First-principles data

## BaPd2As2 [P4/nmm, No. 129]
r2SCAN results
width of hyperbolic range: 0.00 eV
mean interband ε2 from 800 to 2500 nm: 29

## Mg2RhGe [R3m, No. 160]
r2SCAN results
width of hyperbolic range: 0.25 eV
mean interband ε2 from 800 to 2500 nm: 27

## AuZr6N4 [Cmcm]
r2SCAN results
width of hyperbolic range: 0.00 eV
mean interband ε2 from 800 to 2500 nm: 41

## Sc2Pt2Bi [P4/mbm, No. 127]
r2SCAN results
width of hyperbolic range: 0.00 eV
mean interband ε2 from 800 to 2500 nm: 39

## Pd3Cu2Ga4 [C2/m, No. 12]
r2SCAN results
width of hyperbolic range: 0.00 eV
mean interband ε2 from 800 to 2500 nm: 48

## Sc5ZrAl6 [Immm, No. 71]
r2SCAN results
width of hyperbolic range: 0.00 eV
mean interband ε2 from 800 to 2500 nm: 26

## LaPdSn3 [Pmn21, No. 31]
r2SCAN results
width of hyperbolic range: 0.07 eV
mean interband ε2 from 800 to 2500 nm: 37

## Ir3PdAl4 [P4/mmm, No. 123]
r2SCAN results
width of hyperbolic range: 0.00 eV
mean interband ε2 from 800 to 2500 nm: 33

## ZrCu4Zn8 [I4/mmm, No. 139]
r2SCAN results
width of hyperbolic range: 0.00 eV
mean interband ε2 from 800 to 2500 nm: 57

## PdTeSe [P21/m]
r2SCAN results
width of hyperbolic range: 0.00 eV
mean interband ε2 from 800 to 2500 nm: 47

## Sc3NiIr2 [P4/mmm, No. 123]
r2SCAN results
width of hyperbolic range: 0.00 eV
mean interband ε2 from 800 to 2500 nm: 42

## La2Pd3InGa4 [P-4m2, No. 115]
r2SCAN results
width of hyperbolic range: 0.00 eV
mean interband ε2 from 800 to 2500 nm: 35

## Sr2NiSn6 [P-3m1, No. 164]
r2SCAN results
width of hyperbolic range: 0.00 eV
mean interband ε2 from 800 to 2500 nm: 47

## Y5MgAl4 [P4/mmm]
r2SCAN results
width of hyperbolic range: 0.00 eV
mean interband ε2 from 800 to 2500 nm: 25

## BaAg4Al4 [P42/nmc]
r2SCAN results
width of hyperbolic range: 0.00 eV
mean interband ε2 from 800 to 2500 nm: 39

## Sr2AgIn7 [P-4m2, No. 115]
r2SCAN results
width of hyperbolic range: 0.00 eV
mean interband ε2 from 800 to 2500 nm: 31

## In8Ga3Bi2 [C2/m, No. 12]
r2SCAN results
width of hyperbolic range: 0.00 eV
mean interband ε2 from 800 to 2500 nm: 99

## BaCaMgAu2 [I-4m2, No. 119]
r2SCAN results
width of hyperbolic range: 0.00 eV
mean interband ε2 from 800 to 2500 nm: 35

## YbPb [P4/mmm, No. 123]
r2SCAN results
width of hyperbolic range: 0.00 eV
mean interband ε2 from 800 to 2500 nm: 43

## V6WMo5 [Immm, No. 71]
r2SCAN results
width of hyperbolic range: 0.00 eV
mean interband ε2 from 800 to 2500 nm: 32

## Hf4CS5 [C2/m]
r2SCAN results
width of hyperbolic range: 0.53 eV
mean interband ε2 from 800 to 2500 nm: 1.4

## CuAuGa2 [Imm2, No. 44]
r2SCAN results
width of hyperbolic range: 0.00 eV
mean interband ε2 from 800 to 2500 nm: 38

## La2RhAgGa [P21/m, No. 11]
r2SCAN results
width of hyperbolic range: 0.00 eV
mean interband ε2 from 800 to 2500 nm: 41

## CaIr2Al4 [Pnma, No. 62]
r2SCAN results
width of hyperbolic range: 0.00 eV
mean interband ε2 from 800 to 2500 nm: 48